## IrAl intermetallic (Pm-3m), 0.2 at.% Al-rich
PBEsol + transition-state theory with r2SCAN vibrations results
remark: the same calculation in r2SCAN missed its lab check on diffusion in compounds; pairs of vacancies form at almost no cost in this crystal; a lower path may exist
Ea of the formula-unit net-transport diffusivity (not tracer) at 300 °C: 3.34 eV
base-10 logarithm of the diffusion coefficient for net transport of the compound as whole formula units, non-tracer, in cm²/s, at 100 °C: -47.7
base-10 logarithm of the diffusion coefficient for net transport of the compound as whole formula units, non-tracer, in cm²/s, at 300 °C: -32.0
base-10 logarithm of the diffusion coefficient for net transport of the compound as whole formula units, non-tracer, in cm²/s, at 400 °C: -27.6
frequency factor D0 for net diffusion of complete formula units, not tracer diffusion: 0.002 cm²/s

## Al6Re intermetallic (Cmcm), at stoichiometry
RPBE + transition-state theory with r2SCAN vibrations results
remark: the same calculation in r2SCAN missed its lab check on diffusion in compounds; a lower path may exist
activation energy for net-transport (non-tracer) diffusion of whole formula units along the a axis at 300 °C: 3.83 eV
log10[Df.u. (cm² s⁻¹)] for net mass transport, not tracer diffusion, at 100 °C, ∥ a: -49.7
log10[Df.u. (cm² s⁻¹)] for net mass transport, not tracer diffusion, at 300 °C, ∥ a: -31.7
log10[Df.u. (cm² s⁻¹)] for net mass transport, not tracer diffusion, at 400 °C, ∥ a: -26.7